V2O3F [Amm2]
functional: r²SCAN+U
ΔEf: -2.67 eV per atom